When Al–N bond cleavage by aqueous H3PO4 in [Al(OH)3–NH2]⁻ (a cluster model of AlN in alkaline solution) (extra explicit waters: 3, etchant: 1 M, path: new group binds to the metal first) is calculated with LC-ωPBE-D3(BJ)/SMD//B3LYP-D4 (remark: this method missed its lab check; the metal has fewer neighbors than in many solids, so may react far more easily than its film; the metal may hold too few waters; ωB97M-V's barriers on metals are below measured ones), the overall free-energy barrier ΔG‡ (25 °C, largest climb from the reactants or any earlier minimum) is 25.3 kJ/mol and the log10 of the Eyring rate constant per bond (s⁻¹) at 25 °C and 1 M etchant is 8.4.
When the aqueous oxidation of the Si-Si bond of SiH(SiH3)2-SiH3 (a cluster model of silicon) by H2O2 with H3O⁺ (3 extra explicit H2O, preassociated etchant at 1 mol/L, concerted oxidation) is calculated with r2SCAN-D4/SMD//B3LYP-D4 (remark: this method missed its lab check), the overall free-energy barrier ΔG‡ (25 °C, largest climb from the reactants or any earlier minimum) is 90.4 kJ/mol and the log₁₀(k_TST/s⁻¹) per bond (25 °C, [preassociated etchant] = 1 M) is -3.0.